* hydroxylated monoclinic HfO2(-111), with 2.3 terminal OH and 2.3 bridging OH per nm², surface Hf atom (bonded to 6 O, and to O of the adsorbate; 1.8 Å below the adsorbate-free surface's top heavy atom) beside intact adsorbed acetic acid, coverage 0.76 per nm²: r²SCAN ΔSCF on r²SCAN+rVV10 geometries (remark: its lab check passed, but had no case like this; its calibration, in a metal, may not carry over; at best metastable, as a reacted form is lower; less sure for a transition metal in a compound) core-level Hf 4f7/2 binding energy (from the vacuum level of the adsorbate-free surface, calibrated to one measured line) 21.53 eV